Calculated properties

W(001)/o-Hf0.5Zr0.5O2/W(001) capacitor with an excess of 6.0 O/nm², Hf atom (bonded to 7 O at 2.09 to 2.27 Å; 2.3 Å from the defect's centre; 2.8 Å into the orthorhombic Hf0.5Zr0.5O2 from the electrode's outer plane that the polarization points away from) at an O vacancy (3.9 Å into the orthorhombic Hf0.5Zr0.5O2 from the electrode's outer plane that the polarization points away from) in a stack | r2SCAN ΔSCF (remark: atoms' shifts narrowly missed their lab check; one small model of the interface; the stack has a lower, rebuilt form; includes a wider rearrangement of the stack; a final state screened by an electron from the metal, up to 1 eV under the poorly screened one; the frozen core made Hf's shifts 21% too large in test molecules) | Hf 4f core-level shift (CLS) referenced to the same atom in the defect-free cell -0.03 eV